DFT results

## gaseous As(CF3)⁺, doublet, rearranged, cation of: (trifluoromethyl)arsenic
ωB97X-D3(BJ) results
Hirshfeld atomic charge of As: 0.68 e
Hirshfeld ρ$_s$(As): 0.61

## gaseous AsF5⁻, doublet, anion of: arsenic pentafluoride
ωB97X-D3(BJ) results
Hirshfeld atomic charge of As: 0.41 e
algebraically smallest Hirshfeld charge of an individual fluorine atom: -0.29 e
max. Hirshfeld charge on one F atom: -0.24 e
Hirshfeld ρ$_s$(As): 0.51
minimum Hirshfeld spin population on any F atom: 0.00
maximum Hirshfeld atomic spin population for F: 0.12

## gaseous As(OMe)⁺, doublet, cation of: methoxoarsenic
ωB97X-D3(BJ) results
Hirshfeld atomic charge of As: 0.81 e
Hirshfeld fragment charge of CH3O: 0.19 e
Hirshfeld ρ$_s$(As): 0.89
Hirshfeld spin population on the methoxy ligand: 0.11

## gaseous AsH(OH)⁻, singlet, anion of: hydrido(hydroxo)arsenic
ωB97X-D3(BJ) results
Hirshfeld atomic charge of As: -0.57 e
net Hirshfeld charge on the single-atom hydrogen ligand of the central arsenic: -0.12 e
sum of Hirshfeld atomic charges over the OH ligand: -0.31 e